{"compound": "a-SiN:H with 20 at.% H (Si₄₄N₆₂H₂₆ model)", "system": "reaction Si-H + H2O → Si-OH + H2 of one molecule with one Si-H bond, at one Si–H bond of length 1.49 Å chosen for a low saddle-point energy, with nearest neighbours 1 H and 3 N for the attacked atom and 1 Si for the leaving atom", "method": "transition-state theory on r2SCAN+rVV10", "remark": "not checked against measurements; the glass is a bond-switching model; may be several orders of magnitude too high; no tunnelling or back reaction", "log10 of the rate constant in s⁻¹ (once the molecule is beside the bond, 25 °C)": 6.5, "log10 of the rate per bond in s⁻¹ (in equilibrium with the gas at 1 bar, 25 °C)": -4.8}
{"compound": "Hf₂Si₂O₅N₂ (amorphous)", "system": "reaction Hf-O + HF → Hf-F + H-O of one molecule with one Hf-O bond, one 2.04 Å Hf-O bond singled out for a low TS, attacked Hf center bearing 2 N and 3 O, outgoing O attached to 3 Hf with its other bonds 100° and 143° from the one that breaks", "method": "transition-state theory on r2SCAN+rVV10", "remark": "not checked against measurements; a learned potential made the glass; the search is unsure in glasses with a metal; rough, as the saddle's unstable mode wasn't resolved; the attacked bond doesn't fully break; no tunnelling or back reaction", "log10 of the rate constant in s⁻¹ (once the molecule is beside the bond, 400 °C)": 11.6, "log10 of the rate per bond in s⁻¹ (in equilibrium with the gas at 1 bar, 400 °C)": 11.1, "log10 of the rate constant in s⁻¹ (once the molecule is beside the bond, 900 °C)": 11.9, "log10 of the rate per bond in s⁻¹ (in equilibrium with the gas at 1 bar, 900 °C)": 9.0}
{"compound": "inward diffusion of C at the Ir(111) surface", "system": "1.7 C atoms/nm², from its most stable site on the surface to that up to 2.15 Å deep", "method": "rev-vdW-DF2 + harmonic transition-state theory", "log10 of the rate constant in s⁻¹ (200 °C)": -5.9, "log10 of the rate constant in s⁻¹ (300 °C)": -2.6, "log10 of the rate constant in s⁻¹ (400 °C)": -0.3}
{"compound": "the gas-phase reaction Al(C2H5)2(CH3O) → AlH(C2H5)(CH3O) + C2H4", "method": "transition-state theory on ωB97M-V//PBE0-D3(BJ) with Lindemann falloff", "remark": "this method missed its lab check on main-group rates", "log10 of the rate constant in s⁻¹ (300 °C, in 100 Pa of N2)": -1.4}
{"compound": "inward diffusion of N at the Mo(110) surface", "system": "the most weakly bound atom of an adsorbed layer of 5.3 N atoms/nm² (3 per cell), with the others left on the surface, from its most stable site up to 2.15 Å deep to that 2.15 to 4.3 Å deep", "method": "RPBE + harmonic transition-state theory on rescaled rev-vdW-DF2 geometries and vibrations", "remark": "not checked against measurements", "log10 of the rate constant in s⁻¹ (200 °C)": -2.3, "log10 of the rate constant in s⁻¹ (300 °C)": 0.4, "log10 of the rate constant in s⁻¹ (400 °C)": 2.2}
{"compound": "gas-phase reaction SiCl3CH2CHCH2 → CH2CHCH2Cl + SiCl2", "method": "transition-state theory on CCSD(T)//PBE0-D3(BJ) with Lindemann falloff", "remark": "the same calculation in ωB97M-V missed its lab check on main-group rates", "log10 of the rate constant in s⁻¹ (300 °C, in 100 Pa of N2)": -18.2}
{"compound": "C diffusion into the Ru(101̄0) surface", "system": "1.4 C atoms per nm², from the lowest-energy adsorption site to the lowest-energy subsurface site at depth ≤ 2.15 Å", "method": "RPBE + harmonic transition-state theory on rescaled rev-vdW-DF2 geometries and vibrations", "remark": "a lower route may have been missed", "log10 of the rate constant in s⁻¹ (200 °C)": 3.4, "log10 of the rate constant in s⁻¹ (300 °C)": 5.0, "log10 of the rate constant in s⁻¹ (400 °C)": 6.2}
{"compound": "the gas-phase reaction Al(N(CH3)2)2(hfac) → Al(CH3NCH2)(hfac) + HN(CH3)2", "system": "hfac: hexafluoroacetylacetonate", "method": "transition-state theory on ωB97M-V//PBE0-D3(BJ) with Lindemann falloff", "remark": "this method missed its lab check on main-group rates; the saddle lies below the separated products", "log10 of the rate constant in s⁻¹ (300 °C, in 100 Pa of N2)": -8.3}
{"compound": "outward diffusion of O at the Al-terminated γ-TiAl(110) surface", "system": "indices of the four-atom cell, 1.5 O atoms/nm², from its most stable site 2.15 to 5 Å deep to that up to 2.15 Å deep", "method": "r2SCAN+rVV10 + harmonic transition-state theory on rescaled rev-vdW-DF2 geometries and vibrations", "remark": "not checked against measurements; the slab may have a lower magnetic state", "log10 of the rate constant in s⁻¹ (200 °C)": -0.6, "log10 of the rate constant in s⁻¹ (300 °C)": 1.8, "log10 of the rate constant in s⁻¹ (400 °C)": 3.5}
{"compound": "gas-phase reaction AlH(CH3)2 → AlH(CH2) + CH4", "method": "transition-state theory on ωB97M-V//PBE0-D3(BJ) with Lindemann falloff", "remark": "this method missed its lab check on main-group rates", "log10 of the rate constant in s⁻¹ (300 °C, in 100 Pa of N2)": -17.0}
{"compound": "MgSiO₃ (amorphous)", "system": "reaction Si-O + H2O → Si-OH + H-O of one molecule with one Si-O bond, one scissile bond of 1.71 Å chosen for a low-energy product, 4 O around the attacked Si, 2 Si and 1 Mg around the leaving O at 112° and 112° to the scissile bond", "method": "transition-state theory on r2SCAN+rVV10", "remark": "not checked against measurements; a learned potential made the glass; other bonds change too; the search is unsure in glasses with a metal; includes the molecule's move from another atom, where it may react more easily; no tunnelling or back reaction", "log10 of the rate constant in s⁻¹ (once the molecule is beside the bond, 400 °C)": -4.5, "log10 of the rate constant in s⁻¹ (once the molecule is beside the bond, 900 °C)": 3.2}
{"compound": "gas-phase reaction Al(N(CH3)2)F2 → AlHF2 + CH3NCH2", "method": "transition-state theory on r2SCAN-D4//PBE0-D3(BJ) with Lindemann falloff", "remark": "the same calculation in ωB97M-V missed its lab check on main-group rates; the saddle lies below the separated products", "log10 of the rate constant in s⁻¹ (300 °C, in 100 Pa of N2)": -0.2}